Simulation summary

SrCaAuSb [F-43m], +0.75% uniaxial strain along [100] / DFT-LDA / calculated minimum direct energy gap: 0.456 eV